PBEsol predicts that K<sub>3</sub>BaSe<sub>2</sub>Cl (P4/mmm) (remark: without LO-TO splitting) has a maximum zone-center phonon frequency (no LO-TO splitting) of 159 cm-1.